Calculations on TS2 (aqueous Si–O cleavage by OH⁻, SiF3-OSi(OH)3 cluster model of SiO2) (4 further explicit waters, etchant at 1 mol/L, associative path; at this point: 2 H transfers) with ωB97M-V/SMD//B3LYP-D4 yield a Wiberg bond index (WBI) for the Si-O bond to the departing group of 0.70, an IAO atomic charge at the Si centre of 2.02 e and an IAO partial charge of the leaving oxygen atom of -1.04 e.
With ωB97M-V/SMD//B3LYP-D4, we obtain for the initial intermediate in aqueous-phase Si–O bond breaking by H3PO4 in the SiF3–OSi(OH)3 cluster model of SiO2 (4 further explicit waters, etchant at 1 mol/L, associative path; at this point: adduct) a Wiberg bond index (WBI) for the Si-O bond to the departing group of 0.67, an IAO atomic charge at the Si centre of 2.03 e and an IAO partial charge of the leaving oxygen atom of -1.02 e.
With ωB97M-V/SMD//B3LYP-D4, we obtain for the Si(OH)3–OSi(OH)2F molecule in water (before any attack on the bond shown by the dash) a Wiberg bond index (WBI) for the Si-O bond to the departing group of 0.68, an IAO atomic charge at the Si centre of 1.98 e, an IAO partial charge of the leaving oxygen atom of -1.03 e, an E_HOMO of -11.588 eV and a LUMO energy (may be a diffuse state) of 0.460 eV.
With ωB97M-V/SMD//B3LYP-D4, we obtain for the fourth intermediate in the aqueous cleavage of the Si-O bond of SiF3-OAl(OH)2(H2O) (a cluster model of a silicate of Al) by H3PO4 (3 further explicit waters, etchant at 1 mol/L, associative path; at this point: adduct) a Wiberg bond index (WBI) for the Si-O bond to the departing group of 0.46, an IAO atomic charge at the Si centre of 1.94 e and an IAO partial charge of the leaving oxygen atom of -0.84 e.
With ωB97M-V/SMD//B3LYP-D4, we obtain for the intermediate in the aqueous cleavage of the Si-O bond of Si(CH3)(OH)2-OSiH3 (a cluster model of a low-k organosilicate) by F⁻ (6 further explicit waters, etchant at 1 mol/L, associative path; at this point: adduct) a Wiberg bond index (WBI) for the Si-O bond to the departing group of 0.50, an IAO atomic charge at the Si centre of 1.80 e, an IAO partial charge of the leaving oxygen atom of -1.03 e and a Wiberg bond order (WBO) of the new silicon–fluorine bond of 0.43.
With ωB97M-V/SMD//B3LYP-D4, we obtain for the third transition state in the aqueous cleavage of the Si-O bond of SiF3-OHf(OH)3 (a cluster model of a silicate of Hf) by H3PO4 (3 further explicit waters, etchant at 1 mol/L, associative path; at this point: Si-O breaks) a Wiberg bond index (WBI) for the Si-O bond to the departing group of 0.12, an IAO atomic charge at the Si centre of 2.10 e and an IAO partial charge of the leaving oxygen atom of -0.81 e.
Calculations on the intermediate in the aqueous cleavage of the Si-O bond of Si(OH)2-O in the ring Si(OH)2O(SiH2O) (a cluster model of strained SiO2) by HF with HCl (3 further explicit waters, etchant at 1 mol/L, its parts already together, associative path; at this point: adduct) with ωB97M-V/SMD//B3LYP-D4 (remark: a structure keeps a stray imaginary mode) yield a Wiberg bond index (WBI) for the Si-O bond to the departing group of 0.66, an IAO atomic charge at the Si centre of 1.93 e, an IAO partial charge of the leaving oxygen atom of -1.05 e and a Wiberg bond order (WBO) of the new silicon–fluorine bond of 0.54.
Calculations on the second transition state in the aqueous cleavage of the Si-O bond of SiF3-OAl(OH)2(H2O) (a cluster model of a silicate of Al) by OH⁻ (3 further explicit waters, etchant at 1 mol/L, associative path; at this point: 2 H transfers) with ωB97M-V/SMD//B3LYP-D4 yield a Wiberg bond index (WBI) for the Si-O bond to the departing group of 0.78, an IAO atomic charge at the Si centre of 2.00 e and an IAO partial charge of the leaving oxygen atom of -1.08 e.
Calculations on the second intermediate in the aqueous cleavage of the Si-O bond of SiH(SiH3)2-OH (a cluster model of silicon) by water (3 further explicit waters, in pure water, associative path; at this point: adduct) with ωB97M-V/SMD//B3LYP-D4 yield a Wiberg bond index (WBI) for the Si-O bond to the departing group of 0.49, an IAO atomic charge at the Si centre of 0.78 e and an IAO partial charge of the leaving oxygen atom of -0.70 e.
Calculations on the wet-etch intermediate for aqueous cleavage of the Si-O bond in Si(CH3)F2-OSiH3, a cluster model of carbon-doped oxide low-k, by OH⁻ (3 further explicit waters, etchant at 1 mol/L, associative path; at this point: adduct) with ωB97M-V/SMD//B3LYP-D4 yield a Wiberg bond index (WBI) for the Si-O bond to the departing group of 0.67, an IAO atomic charge at the Si centre of 1.85 e and an IAO partial charge of the leaving oxygen atom of -1.02 e.
With ωB97M-V/SMD//B3LYP-D4, we obtain for the intermediate in the aqueous cleavage of the Si-O bond of Si(OH)2F-OH by HO2⁻ (keeping its O-O bond) (3 further explicit waters, etchant at 1 mol/L, associative path; at this point: adduct) a Wiberg bond index (WBI) for the Si-O bond to the departing group of 0.69, an IAO atomic charge at the Si centre of 1.90 e and an IAO partial charge of the leaving oxygen atom of -0.94 e.
Calculations on the intermediate of the Si(OH)2F-OSiH3 + F⁻ reaction (Si–O cleavage, aqueous, SiO2 cluster model) (no further explicit waters, etchant at 1 mol/L, associative path; at this point: adduct) with ωB97M-V/SMD//B3LYP-D4 yield a Wiberg bond index (WBI) for the Si-O bond to the departing group of 0.65, an IAO atomic charge at the Si centre of 1.95 e and an IAO partial charge of the leaving oxygen atom of -1.03 e.
Calculations on the second transition state in the aqueous cleavage of the Si-O bond of Si(OH)3-OPO(OH)2 (a cluster model of phosphosilicate glass) by HF with H3PO4 (3 further explicit waters, etchant at 1 mol/L, its parts already together, associative path; at this point: Si-O breaks) with ωB97M-V/SMD//B3LYP-D4 yield a Wiberg bond index (WBI) for the Si-O bond to the departing group of 0.25, an IAO atomic charge at the Si centre of 1.95 e and an IAO partial charge of the leaving oxygen atom of -1.01 e.
With ωB97M-V/SMD//B3LYP-D4, we obtain for the fourth intermediate in the aqueous cleavage of the Si-O bond of Si(NH2)3-OSiH3 (a cluster model of silicon oxynitride) by HF with H3PO4 (3 further explicit waters, etchant at 1 mol/L, its parts already together, associative path; at this point: adduct) a Wiberg bond index (WBI) for the Si-O bond to the departing group of 0.60, an IAO atomic charge at the Si centre of 1.81 e, an IAO partial charge of the leaving oxygen atom of -1.03 e and a Wiberg bond order (WBO) of the new silicon–fluorine bond of 0.49.
Calculations on the second intermediate in the aqueous cleavage of the Si-O bond of Si(CH3)(OH)2-OSiH3 (a cluster model of a low-k organosilicate) by HF (2 further explicit waters, etchant at 1 mol/L, associative path; at this point: adduct) with ωB97M-V/SMD//B3LYP-D4 yield a Wiberg bond index (WBI) for the Si-O bond to the departing group of 0.30, an IAO atomic charge at the Si centre of 1.84 e, an IAO partial charge of the leaving oxygen atom of -0.85 e and a Wiberg bond order (WBO) of the new silicon–fluorine bond of 0.52.
With ωB97M-V/SMD//B3LYP-D4, we obtain for the intermediate in the aqueous cleavage of the Si-O bond of Si(CH2CH2CF3)(OH)2-OSiH3 (a cluster model of a low-k film or a silane's monolayer) by HF2⁻ (3 further explicit waters, etchant at 1 mol/L, associative path; at this point: adduct) a Wiberg bond index (WBI) for the Si-O bond to the departing group of 0.49, an IAO atomic charge at the Si centre of 1.82 e, an IAO partial charge of the leaving oxygen atom of -1.02 e and a Wiberg bond order (WBO) of the new silicon–fluorine bond of 0.47.
Calculations on the third transition state in the aqueous cleavage of the Si-O bond of Si(OSi(OH)3)F2-OSi(OH)3 (a cluster model of SiO2) by water (helped by H3PO4) (3 further explicit waters, etchant at 1 mol/L, associative path; at this point: H transfer) with ωB97M-V/SMD//B3LYP-D4 yield a Wiberg bond index (WBI) for the Si-O bond to the departing group of 0.44, an IAO atomic charge at the Si centre of 1.98 e and an IAO partial charge of the leaving oxygen atom of -0.93 e.
Calculations on the second transition state in the aqueous cleavage of the Si-O bond of Si(OH)3-OH by OH⁻ (2 further explicit waters, etchant at 1 mol/L, associative path; at this point: Si-O breaks) with ωB97M-V/SMD//B3LYP-D4 yield a Wiberg bond index (WBI) for the Si-O bond to the departing group of 0.22, an IAO atomic charge at the Si centre of 1.89 e and an IAO partial charge of the leaving oxygen atom of -0.92 e.
With ωB97M-V/SMD//B3LYP-D4, we obtain for the third transition state in the aqueous cleavage of the Si-O bond of SiF3-OGa(OH)2(H2O) (a cluster model of a silicate of Ga) by F⁻ (3 further explicit waters, etchant at 1 mol/L, associative path; at this point: Si-O forms) a Wiberg bond index (WBI) for the Si-O bond to the departing group of 0.58, an IAO atomic charge at the Si centre of 2.05 e, an IAO partial charge of the leaving oxygen atom of -0.84 e and a forming-bond Si–O Wiberg index of 0.06.
Calculations on the second intermediate in the aqueous cleavage of the Si-O bond of Si(OSiH3)2(OH)-OH (a cluster model of SiO2) by two HF (3 further explicit waters, etchant at 1 mol/L, its parts already together, associative path; at this point: adduct) with ωB97M-V/SMD//B3LYP-D4 yield a Wiberg bond index (WBI) for the Si-O bond to the departing group of 0.42, an IAO atomic charge at the Si centre of 1.92 e, an IAO partial charge of the leaving oxygen atom of -0.71 e and a Wiberg bond order (WBO) of the new silicon–fluorine bond of 0.49.
Calculations on the transition state of the first step in aqueous-phase Si-O cleavage of the SiO2 model compound Si(OSiH3)(OH)2-OSiH3 by H2O (2 further explicit waters, in pure water, associative path; at this point: Si-O forms) with ωB97M-V/SMD//B3LYP-D4 yield a Wiberg bond index (WBI) for the Si-O bond to the departing group of 0.70, an IAO atomic charge at the Si centre of 1.90 e, an IAO partial charge of the leaving oxygen atom of -1.01 e and a forming-bond Si–O Wiberg index of 0.23.
Calculations on the second transition state in the aqueous cleavage of the Si-O bond of Si(OH)3-OH by H3PO4 (4 further explicit waters, etchant at 1 mol/L, associative path; at this point: H transfer) with ωB97M-V/SMD//B3LYP-D4 yield a Wiberg bond index (WBI) for the Si-O bond to the departing group of 0.68, an IAO atomic charge at the Si centre of 1.89 e and an IAO partial charge of the leaving oxygen atom of -0.87 e.
With ωB97M-V/SMD//B3LYP-D4, we obtain for the third transition state in the aqueous cleavage of the Si-O bond of Si(OH)2-O in the ring Si(OH)2O(SiH2O)3 (a cluster model of SiO2) by H3PO4 with H3O⁺ (3 further explicit waters, etchant at 1 mol/L, its parts already together, associative path; at this point: Si-O breaks and 2 H transfers) a Wiberg bond index (WBI) for the Si-O bond to the departing group of 0.42, an IAO atomic charge at the Si centre of 1.87 e and an IAO partial charge of the leaving oxygen atom of -0.91 e.
Calculations on the second transition state in the aqueous cleavage of the Si-O bond of SiH2(GeH3)-OH (a cluster model of SiGe) by OH⁻ (3 further explicit waters, etchant at 1 mol/L, associative path; at this point: Si-O breaks and H transfer) with ωB97M-V/SMD//B3LYP-D4 yield a Wiberg bond index (WBI) for the Si-O bond to the departing group of 0.10, an IAO atomic charge at the Si centre of 0.91 e and an IAO partial charge of the leaving oxygen atom of -0.94 e.